Within PBE+D3(BJ), TiZrSe4 (P2/m) is found to have a mean layer spacing of 5.928 angstrom.
Within PBE+D3(BJ), SnZrS4 (P2/m) is found to have a mean layer spacing of 5.718 angstrom.
Within PBE+D3(BJ), TiSnS4 (P2/m) is found to have a mean layer spacing of 5.582 angstrom.
Within r²SCAN+D3(BJ), PtHfSe3Te (Pm) is found to have a mean layer spacing of 6.141 angstrom.
Within PBE+D3(BJ), PtZrSe3Te (Cm) is found to have a mean layer spacing of 6.244 angstrom.
Sn3TiS7Se (Cm) was studied in r²SCAN+D3(BJ), where its mean layer spacing equals 5.940 angstrom.
MoWSe4 (C2/m) was studied in PBE+D3(BJ), where its mean layer spacing equals 6.377 angstrom.
Bi3SbTe6 (Pm) was studied in PBE+D3(BJ), where its mean layer spacing equals 10.07 angstrom.
ZrHf2S4Se2 (C2/m) was studied in PBE+D3(BJ), where its mean layer spacing equals 5.879 angstrom.
PtZrS2Se2 (Pm) was studied in r²SCAN+D3(BJ), where its mean layer spacing equals 5.865 angstrom.
Bi2Sb2SeTe5 (Pm) was studied in PBE+D3(BJ), where its mean layer spacing equals 9.980 angstrom.
Ge2Sb4S3Te5 (Pm) was studied in rev-vdW-DF2, where its mean layer spacing equals 13.73 angstrom.